formula, symmetry, case, theory, remark, result
amorphous HfO2 with 6.7 OH per nm², -, "C atom (bonded to 3 H and O; one of 4 alike) of intact adsorbed Hf(OMe)4, coverage 0.84 per nm²", HSE06 ΔSCF on r²SCAN+rVV10 geometries, "its lab check passed, but had no case like this; one small patch, and a learned potential made the glass", "C 1s core ionization energy (relative to the vacuum level of the surface with no adsorbate, calibrated using one experimental peak) 290.69 eV"
the gas-phase oxidative addition Rh(Me-amd)(CO)2 + H2 → RhH2(Me-amd)(CO)2, -, "Me-amd: N,N'-dimethylacetamidinate", ωB97X-D3(BJ), -, entropy of reaction at 298 K and 1 bar -110.9 J/(mol K); zero-point energy correction to the reaction enthalpy 15.0 kJ/mol
fluorinated β-Ga2O3(010) with 11.6×10¹⁴ F/cm², -, "reaction Ga* + 3 F* + CO(g) → Ga vacancy + GaF3(CO)(g) at a top Ga atom (originally bonded to 3 F and 2 O), surface unit cell of 1.37 nm²", rev-vdW-DF2//r²SCAN+rVV10, "not checked against measurements; the surface is metastable, as it has a lower form", "overall reaction energy, normalized per atom removed 3.49 eV"
non-crystalline In–Ga–Zn oxide with [In]:[Ga]:[Zn] = 3:1:2, -, "O atom (neighbours Zn at 2.07 Å (which has 4 O), In at 2.15 Å (5 O), In at 2.20 Å (5 O), In at 2.25 Å (5 O); 3.34 Å from the defect) at an O vacancy (charge +2; the missing O was bonded to 3 In and 1 Zn; nearest metals Zn at 1.9 Å, In at 1.9 Å, In at 2.6 Å, In at 2.9 Å and In at 3.0 Å), broadening width 1 eV, energies corrected to reproduce the experimental peak in ZnO", r²SCAN with a full core hole, such values missed their lab check; a learned potential made the glass, "O K-edge absorption threshold (taken at a cross-section of 0.25 Mb) 531.75 eV; centroid energy of the O K-edge absorption spectrum between 528 and 548 eV 538.16 eV; E_peak (O K-edge XAS, peak 1 of 3) 533.3 eV; absorption peak position E_peak at the O K edge (peak 2 of 3) 536.7 eV; O K-edge photoabsorption peak location (no. 3 of 3) 540.7 eV"
low-density a-InGaZnO4 (ρ = 5.53 g/cm³), -, "Zn atom (bonded to 4 O; 2.90 Å from the defect) at interstitial H (charge -1; as a hydroxyl; nearest metals In at 2.5 Å, Ga at 2.6 Å, In at 2.8 Å, In at 2.8 Å and Zn at 2.9 Å)", DFT-r2SCAN, "not checked against measurements; a learned potential made the glass; it may ionize in a larger cell; metals trap two of the electrons, and in HSE06 such forms are almost never as stable as charge +1; without the cell's charged background, about 0.2 eV higher per unit of positive charge; with the core hole its sign may differ", initial-state chemical shift of the Zn 1s binding energy from its mean in the defect-free film -0.02 eV; change in the atom's initial-state Zn 1s binding energy on introducing the defect -0.20 eV
β-Si3N4(0001) with 6.0 NH2 and 6.0 NH per nm², -, "band of the symmetric N-H stretch of weakly hydrogen-bonded NH2 bonded to Si (one mode per cell) at the reacting site after the step N-MoCl4* + NH3 → N-MoCl3(NH2)* + HCl (earlier: MoCl5 binds at N-H and loses Cl as HCl; one surface proton had also moved), 1.5 nm² cell", r²SCAN+rVV10, the product may have lower forms, avg. bond length (stretching bonds) 1.014 angstrom; longitudinal Cartesian force constant between the bonded atoms 41.1 eV/Å²; H-bond length d(H···N) 2.22 angstrom
aqueous Si-O scission with HCl as the etching species (Si(OSiH3)2(OH)-OSiH3 cluster for SiO2), -, "3 extra explicit H2O, [preassociated etchant] = 1 M, associative alternative to the lowest-energy path found", ωB97M-V/SMD//B3LYP-D4, this method missed its lab check, "effective activation Gibbs energy at 25 °C (maximum rise above the lowest preceding minimum, reactants included) 88.8 kJ/mol"
methylated amorphous SiO2 with 2.8 Si-CH3/nm² and 1.4 OH/nm² (model of SiOCH), -, "tris(dimethylamino)silane adsorbed, 1.45 nm² surface unit cell", r²SCAN+rVV10, not checked against measurements; one patch of a glass that a learned potential made; the slab may have a lower form, non-dissociative adsorption energy (negative if bound) -0.88 eV
α-alumina, -, "pair made of substitutional Ge on the Al site and a native O interstitial, charge -1, atom: Al with 7 O at 1.85 to 2.20 Å, 2.1 Å from the defect", HSE06 ΔSCF on r²SCAN geometries, "such values missed their lab check, which had only other elements", Al 2p core-level shift relative to the perfect crystal -0.05 eV
non-crystalline In–Ga–Zn oxide with [In]:[Ga]:[Zn] = 1:1:2, -, "O atom (bonded to 1 In and 3 Zn; 3.74 Å from the defect) at an O vacancy holding two H (charge 0; as two H on metals; the missing O was bonded to 1 In and 3 Zn; nearest metals Zn at 1.8 Å, In at 2.1 Å, Zn at 2.1 Å, Zn at 2.6 Å and Zn at 3.5 Å)", HSE06 on r²SCAN geometries, such values missed their lab check; a learned potential made the glass, electric quadrupole coupling constant C_Q of the O-17 nucleus 2.80 MHz
"Ge(100)-(2×1), with one H on each dimer atom", -, "reaction SnCl4 → SnCl3* + Cl*, 1.28 nm² cell, gas at 10 Pa", transition-state theory on optB88-vdW//r²SCAN+rVV10, r2SCAN+rVV10 missed its lab check on sticking probabilities; a lower path may exist; with estimated vibrations, "log10 of the net rate per site in s⁻¹ at 150 °C, for this reaction in the absence of competing ones -8.9; log10 of the net rate per site in s⁻¹ at 250 °C, for this reaction in the absence of competing ones -7.1; log10 of the net rate per site in s⁻¹ at 350 °C, for this reaction in the absence of competing ones -6.0; log10 of the net rate per site in s⁻¹ at 450 °C, for this reaction in the absence of competing ones -6.3"
CF4(ads) on Ir(211), -, -, rev-vdW-DF2, this method missed its lab check on binding energies, harmonic Gibbs free energy of adsorption at 10 Pa and 200 °C 0.86 eV; harmonic Gibbs free energy of adsorption at 10 Pa and 300 °C 1.07 eV; harmonic Gibbs free energy of adsorption at 10 Pa and 400 °C 1.26 eV
Zr2Sb, I4/mmm, r2SCAN lattice parameters and atomic positions, HSE06 + Boltzmann transport with a constant mean free path, not checked against measurements, "three-axis-averaged transverse orbital Δρ/ρ(0) at Bℓ = 100 T nm (ℓ the mean free path) 2.3 %; three-axis-averaged transverse orbital Δρ/ρ(0) at Bℓ = 1000 T nm (ℓ the mean free path) 59 %; longitudinal orbital MR ratio [ρ(B) − ρ(0)]/ρ(0) at Bℓ = 100 T nm, three-axis mean 0.96 %; longitudinal orbital MR ratio [ρ(B) − ρ(0)]/ρ(0) at Bℓ = 1000 T nm, three-axis mean 20 %"
clean (0001) surface of ruthenium, -, "Hf atom (bonded to 4 N, and to Ru of the surface) of intact adsorbed Hf(NMe2)4, adsorbed at a surface density of 0.99 × 10¹⁴ per cm²", r²SCAN ΔSCF on r²SCAN+rVV10 geometries, "its lab check passed, but had no case like this; its calibration, in a metal, may not carry over; less sure for a transition metal in a compound", "Hf 4f7/2 binding energy (referenced to the Fermi level, calibrated to one measured line) 15.11 eV"
aqueous cleavage of the Si-H bond of Si(SiH3)(NH2)(OH)-H (a cluster model of silicon with nitrogen) by F⁻, -, "3 additional explicit water molecules, 1 M etchant, associative mechanism", DLPNO-CCSD(T)/CBS//B3LYP-D4 plus ωB97M-V/SMD solvation, this method missed its lab check, "relative Gibbs energy of the pre-reactive complex (25 °C, separated reactants as zero) 30.1 kJ/mol; G_rel of the 1st TS (forming Si–F bond, 25 °C, zero at separated reactants) 76.1 kJ/mol; ΔG(INT1, adduct) at 25 °C relative to separated reactants 37.3 kJ/mol; ΔG(separated reactants → TS2) at 25 °C (H transfer) 68.6 kJ/mol; Gibbs free energy change from the separated reactants to the second intermediate, an adduct, at 25 °C 36.9 kJ/mol; TS3 free energy referenced to the free reactants (Si-O bond making, 25 °C) 74.1 kJ/mol"
wurtzite GaN with Y on 4.17% of the cation sites, -, "stress-free, one quasi-random Ga46Y2N48 cell, uniform polarization reversal through the layered hexagonal structure", DFT-PBEsol, -, "½ΔP on switching, c-axis component 130.9 μC/cm2"
"Rh(111) surface under thermal ALD of Rh with [RhCl(CO)2]2, O2 and H2 supplied in turn", -, "doses: 10 Pa for 2 s then 100 Pa for 10 s then 100 Pa for 10 s, with 5 s purges", a mean-field microkinetic model on RPBE//rev-vdW-DF2 (worse than guessing on published processes), "this model missed its lab check; the model has no sink for the precursor's carbon, so any that stays limits growth; unlimited, CVD-like growth from an endless supply of gas", net number of Rh atoms deposited per unit area per cycle at 200 °C 18 atoms/nm²; net number of Rh atoms deposited per unit area per cycle at 300 °C 890 atoms/nm²
zinc-blende GaP, F-43m, interstitial Mo, DD-RSH-CAM, a lower state may be missing; this method missed its lab check, highest stable charge q 2 e; minimum stable charge q_min 0.00 e
F-for-O substitution in amorphous In-Ga oxide with 1 In to every 2 Ga, -, "O position with first-shell Ga at 1.94, 1.97 Å and In at 2.19 Å in the undefected host, EF at the CB minimum, (1/2)F2 and (1/2)O2 as energy references", HISS, a learned potential made the glass; not checked against measurements; one site in one model; includes a lasting rearrangement of the glass, formation energy in charge state -1 0.35 eV
zincblende indium arsenide, -, substitutional Pd on the In site, r²SCAN+rVV10, the spin is unsure; a lower state may be missing, no. of unpaired e⁻ (charge 0) 1; μ_Pd in the PAW sphere at defect charge state q = 0 0.31 μ_B
ferroelectric lithium niobate, -, substitutional S on the O site, DFT-r2SCAN, this charge state isn't settled, "nearest-neighbour S–Li distance, charge state -1 2.20 angstrom; magnitude of the S displacement from its lattice site for defect charge -1 0.36 angstrom"
bare Si(100) in the p(2×2) buckled-dimer reconstruction, -, "C atom (bonded to 3 H and C) of intact adsorbed BuSH, adsorbed at a surface density of 0.85 × 10¹⁴ per cm²", r²SCAN+rVV10, -, C–H bond length 1.09 angstrom; d_C-C 1.52 angstrom; Δz above the uppermost heavy atom of the adsorbate-free surface 2.1 angstrom
(100) face of bare copper, -, "ordered monolayer of the phosphonic acid C10H6F17O3P (R-PO(OH)2 → RPO3* + H2, R = 1H,1H,2H,2H-perfluorodecyl), areal density 2.63 nm⁻², 1-molecule supercell", BEEF-vdW on rev-vdW-DF2 geometries, not checked against measurements, "average reaction energy per adsorbate (uncoated surface and gas as reference, negative = favourable) -1.70 eV; φ (uncoated substrate) 4.73 eV"
otherwise H-passivated 4H-SiC(000-1) surface with bilayer-high steps, -, "reaction C2H2(g) → C2H2* (addition to dangling bonds; one C atom bonds to each site) at two neighbouring atoms of a step's edge (bare Si and bare Si), surface cell area 2.62 nm²", ωB97M-V//r²SCAN+rVV10, r2SCAN+rVV10 missed its lab check on barriers; a spin crossing wasn't calculated; a structure isn't fully relaxed; its electronic state is in doubt, activation barrier from an intermediate 0.20 eV; ΔETS with reactants at infinite separation as reference -0.09 eV; reverse activation barrier Ea(rev) 4.32 eV; overall energy barrier (largest rise from any state to a later one) 0.20 eV
gaseous SbH2(nPr), -, -, PBE0-D3(BJ), -, "Sb-H bond length (central atom to ligand) 1.713 angstrom; Sb-C bond length (central atom to ligand) 2.167 angstrom; IAO charge on the central Sb 0.40 e; q_Bader(Sb), central atom 0.98 e"
gas-phase dissociation AlH3(NCMe)⁺ → AlH3⁺ + MeCN, -, NCMe: acetonitrile, ωB97M-V//ωB97X-D3(BJ), not checked against measurements, dissociation energy (T = 0 K) 2.74 eV
non-crystalline In–Ga–Zn oxide with [In]:[Ga]:[Zn] = 2:2:1, -, "H atom (of a hydroxyl; nearest O at 1.004 and 1.61 Å; its O has Ga at 1.83 Å (which has 4 O), In at 2.16 Å (6 O)) at interstitial H (charge +1; as a hydroxyl; nearest metals Ga at 2.3 Å, Ga at 2.5 Å, Ga at 2.6 Å, In at 2.7 Å and In at 3.5 Å)", DFT-r2SCAN, "such values missed their lab check, which had only other elements; a learned potential made the glass; includes a lasting rearrangement of the glass", ²H quadrupolar coupling constant (C_Q) 0.180 MHz; quadrupole asymmetry parameter η 0.09
non-crystalline In–Ga–Zn oxide with [In]:[Ga]:[Zn] = 2:1:1, -, "O atom (bonded to 2 In and 2 Zn; 2.49 Å from the defect) at interstitial H (charge -1; as H on metal; nearest metals Zn at 1.7 Å, In at 1.9 Å, In at 2.6 Å, Zn at 2.7 Å and In at 3.0 Å)", DFT-r2SCAN, such values missed their lab check; a learned potential made the glass; usually not the lowest form at this charge, electric quadrupole coupling constant C_Q of the O-17 nucleus 3.11 MHz; quadrupole asymmetry parameter η 0.05
aqueous cleavage of the Ge-S bond of Ge(OH)3-SGeH3 (a cluster model of sulfur-passivated germanium) by F⁻, -, "3 additional explicit water molecules, 1 M etchant, associative mechanism", ωB97M-V/C-PCM//B3LYP-D4, this method missed its lab check; the change with temperature is unreliable, common logarithm of the transition-state theory (TST) rate per bond per second in 1 molar etchant at 80 °C 7.2
bare Mo(110), -, "surface Mo atom (bonded to H and 10 Mo; level with the adsorbate-free surface's top heavy atom; one of 6 alike) beside reacted GeH4 (split into GeH (on Mo) and 3 × H (on Mo)), coverage 0.89 per nm²", r²SCAN on r²SCAN+rVV10 geometries, other products may be lower, "atoms-in-molecules (AIM) charge on Mo in the ground state 0.08 e; net Bader charge of the core-ionized molybdenum atom, core-hole charge included -0.36 e; highest minus lowest initial-state Mo 3d5/2 core-level shift (CLS) among like atoms 0.06 eV"
ScNi4Sn, F-43m, r2SCAN lattice parameters and atomic positions, DFT-HSE06, -, Fermi velocity averaged over the Fermi surface 4.49 ×10⁵ m/s
non-crystalline In–Ga–Zn oxide with [In]:[Ga]:[Zn] = 10:1:1, -, "O atom (bonded to 4 In at 2.11 to 2.29 Å), sample 2, generated by quenching, no defect introduced", LAK on r²SCAN geometries, such values missed their lab check; a learned potential made the glass, electric quadrupole coupling constant C_Q of the O-17 nucleus 2.10 MHz